DFT results

Ru(0001) with one fcc-bound H atom per top-layer Ru atom, surface Ru atom (bonded to 2 H and 9 Ru, and to N of the adsorbate; 0.1 Å above the adsorbate-free surface's top heavy atom; one of 2 alike) beside reacted NH (turned into NH2 (with H from the slab, on Ru)), surface coverage 0.99 nm⁻² | r²SCAN ΔSCF on r²SCAN+rVV10 geometries (remark: other products may be lower) | core-level Ru 3d5/2 binding energy (from the Fermi level, calibrated to one measured line) 280.04 eV | core-level Ru 3d5/2 binding-energy shift (relative to the substrate's own line) 0.05 eV | initial-state part of the Ru 3d5/2 shift (relative to the substrate's own line) 0.05 eV | final-state (screening) part of the Ru 3d5/2 shift (relative to the substrate's own line) 0.00 eV